Simulation summary

With r2SCAN+rVV10, we obtain for an InGa3N4(010) [Cm] [wurtzite (11-20)]/InGaN2(100) [Pmc21] [wurtzite (11-20)] junction a work of separation of 3.65 J/m², a shortest distance across of 1.98 Å and an interface dipole of 0.64 eV.
Calculations on crystalline Ta3TiN4 on amorphous HfO2 with 4.5 O/nm² between them with r2SCAN with HSE06 band edges (remark: a learned potential made the glass; doubtful) yield a hole barrier of 3.623 eV.